Simulation summary

Calculations on the decomposition of SiBr3N(CH3)2* into N(CH3)2* + SiBr3* on the Si-terminated (021) facet of TiSi2 in the C49 structure (cell axes a < c < b) with harmonic transition-state theory on r2SCAN+rVV10//rev-vdW-DF2 (remark: the same calculation in rev-vdW-DF2 missed its lab check on barriers; only an estimate, as no saddle converged) yield a log10 of the forward rate constant in s⁻¹ (200 °C) of -2.6, a log10 of the forward rate constant in s⁻¹ (300 °C) of 0.1, a log10 of the forward rate constant in s⁻¹ (400 °C) of 2.0, a log10 of the backward rate constant in s⁻¹ (300 °C, per site at unit coverages) of -8.0 and a log10 of the reaction probability per collision from the gas (300 °C) of -12.1. Calculations on the reaction Mo(EtCp)2* + H* → Mo(EtCp)* + EtCpH* on Mo(110) (EtCpH: 1-ethylcyclopentadiene) with harmonic transition-state theory on r2SCAN+rVV10//rev-vdW-DF2 (remark: the same calculation in rev-vdW-DF2 missed its lab check on barriers; the saddle is only one stage's, and another may be higher; DFT didn't follow the whole path) yield a log10 of the forward rate constant in s⁻¹ (200 °C, per site at unit coverages) of -8.8, a log10 of the forward rate constant in s⁻¹ (300 °C, per site at unit coverages) of -4.9, a log10 of the forward rate constant in s⁻¹ (400 °C, per site at unit coverages) of -2.2 and a log10 of the backward rate constant in s⁻¹ (300 °C, per site at unit coverages) of 2.9. Calculations on RuO2(ads) → RuO(ads) + O(ads) on Ru(0001) at a CO precoverage of 3.9 nm⁻² (1.02 nm² cell) with harmonic transition-state theory on RPBE//rev-vdW-DF2 yield a log10 of the forward rate constant in s⁻¹ (200 °C) of 6.2, a log10 of the forward rate constant in s⁻¹ (300 °C) of 7.3, a log10 of the forward rate constant in s⁻¹ (400 °C) of 8.1 and a log10 of the backward rate constant in s⁻¹ (300 °C, per site at unit coverages) of 6.4. With harmonic transition-state theory on rev-vdW-DF2, we obtain for the splitting of CH2CN* into CH2* and CN* on the TaSi2(10-12) surface with silicon as the outermost layer (remark: this method missed its lab check on barriers; the surface itself rearranges) a log10 of the forward rate constant in s⁻¹ (200 °C) of 8.7, a log10 of the forward rate constant in s⁻¹ (300 °C) of 9.5, a log10 of the forward rate constant in s⁻¹ (400 °C) of 10.1 and a log10 of the backward rate constant in s⁻¹ (300 °C, per site at unit coverages) of 8.8. Calculations on F transfer from adsorbed SiFI to the Ni/Si-terminated NiSi(010) surface (unit cell with b < a < c) to give SiI* and F* with harmonic transition-state theory on r2SCAN+rVV10//rev-vdW-DF2 (remark: the same calculation in rev-vdW-DF2 missed its lab check on barriers; a much lower path may exist) yield a log10 of the forward rate constant in s⁻¹ (200 °C) of -0.7, a log10 of the forward rate constant in s⁻¹ (300 °C) of 1.6, a log10 of the forward rate constant in s⁻¹ (400 °C) of 3.3 and a log10 of the backward rate constant in s⁻¹ (300 °C, per site at unit coverages) of 0.1. Calculations on Nb–ligand bond breaking in Nb(N(CH3)2)5* to form Nb(N(CH3)2)4* and N(CH3)2* on the Si-terminated NbSi2(10-12) slab with harmonic transition-state theory on rev-vdW-DF2 (remark: this method missed its lab check on barriers; an earlier saddle may be higher) yield a log10 of the forward rate constant in s⁻¹ (200 °C) of 6.9, a log10 of the forward rate constant in s⁻¹ (300 °C) of 7.5, a log10 of the forward rate constant in s⁻¹ (400 °C) of 7.9, a log10 of the backward rate constant in s⁻¹ (300 °C, per site at unit coverages) of -9.1 and a log10 of the reaction probability per collision from the gas (300 °C) of -2.9. With harmonic transition-state theory on r2SCAN+rVV10//rev-vdW-DF2, we obtain for the reaction CF3C(O)O* → CF3CO* + O* on Ir(111) (remark: the same calculation in rev-vdW-DF2 missed its lab check on barriers) a log10 of the forward rate constant in s⁻¹ (200 °C) of -0.5, a log10 of the forward rate constant in s⁻¹ (300 °C) of 1.8, a log10 of the forward rate constant in s⁻¹ (400 °C) of 3.5 and a log10 of the backward rate constant in s⁻¹ (300 °C, per site at unit coverages) of 4.2. With harmonic transition-state theory on optB88-vdW//rev-vdW-DF2, we obtain for the reaction Al(CH3)2Cl2* → Al(CH3)2Cl* + Cl* on Al-terminated θ-CuAl2(001) (remark: the same calculation in rev-vdW-DF2 missed its lab check on barriers) a log10 of the forward rate constant in s⁻¹ (200 °C) of 10.5, a log10 of the forward rate constant in s⁻¹ (300 °C) of 10.9, a log10 of the forward rate constant in s⁻¹ (400 °C) of 11.1 and a log10 of the backward rate constant in s⁻¹ (300 °C, per site at unit coverages) of 10.4. With harmonic transition-state theory on r2SCAN+rVV10//rev-vdW-DF2, we obtain for the reaction Co(Cp)* + O* → Co(cyclo[CCHCHCHCH])* + OH* on Co(0001) (remark: the same calculation in rev-vdW-DF2 missed its lab check on barriers) a log10 of the forward rate constant in s⁻¹ (200 °C, per site at unit coverages) of 3.3, a log10 of the forward rate constant in s⁻¹ (300 °C, per site at unit coverages) of 4.9, a log10 of the forward rate constant in s⁻¹ (400 °C, per site at unit coverages) of 6.1 and a log10 of the backward rate constant in s⁻¹ (300 °C, per site at unit coverages) of 7.2. Calculations on the reaction Al(CH3CH(CH2)CH3)3F* → Al(CH3CH(CH2)CH3)2F* + CH3CH(CH2)CH3* on Al-terminated γ-TiAl(110) with harmonic transition-state theory on optB88-vdW//rev-vdW-DF2 (remark: the same calculation in rev-vdW-DF2 missed its lab check on barriers) yield a log10 of the forward rate constant in s⁻¹ (200 °C) of 5.3, a log10 of the forward rate constant in s⁻¹ (300 °C) of 6.7, a log10 of the forward rate constant in s⁻¹ (400 °C) of 7.7 and a log10 of the backward rate constant in s⁻¹ (300 °C, per site at unit coverages) of 6.5. With harmonic transition-state theory on RPBE//rev-vdW-DF2, we obtain for the reaction CH3CHCH* → CH3CCH* + H* on Si-terminated tetragonal MoSi2(112) (remark: the surface itself rearranges; the saddle is mainly another motion than the bond's breaking) a log10 of the forward rate constant in s⁻¹ (200 °C) of -9.1, a log10 of the forward rate constant in s⁻¹ (300 °C) of -5.6, a log10 of the forward rate constant in s⁻¹ (400 °C) of -3.2 and a log10 of the backward rate constant in s⁻¹ (300 °C, per site at unit coverages) of -1.0. Calculations on the elementary step CH3CH2CH3* → CH3CH2CH2* + H* at the Al/Ni-terminated (110) surface of NiAl with harmonic transition-state theory on r2SCAN+rVV10//rev-vdW-DF2 (remark: the same calculation in rev-vdW-DF2 missed its lab check on barriers) yield a log10 of the forward rate constant in s⁻¹ (200 °C) of -0.4, a log10 of the forward rate constant in s⁻¹ (300 °C) of 1.7, a log10 of the forward rate constant in s⁻¹ (400 °C) of 3.2, a log10 of the backward rate constant in s⁻¹ (300 °C, per site at unit coverages) of 6.3 and a log10 of the reaction probability per collision from the gas (300 °C) of -10.9.